Simulation summary

| Crystal | Space group | Functional | Remark | Formation energy [eV per atom] |
|---|---|---|---|---|
| rhombohedral Mg1 Se4 Zn3 | R3m | PBEsol+D3(BJ) | doubtful: it includes the strain energy of another functional's geometry | -0.72 |